Mo(110), with half a layer of O in threefold hollows (2×1), surface Mo atom (bonded to O and 10 Mo, and to N of the adsorbate; 1.1 Å below the adsorbate-free surface's top heavy atom; one of 2 alike) beside intact adsorbed NH2, coverage 0.89 per nm² by PBEsol ΔSCF on r2SCAN+rVV10 geometries -> Mo 3d5/2 binding energy (referenced to the Fermi level, calibrated to one measured line) 228.09 eV, Mo 3d5/2 relative binding energy (substrate line set to zero) 0.19 eV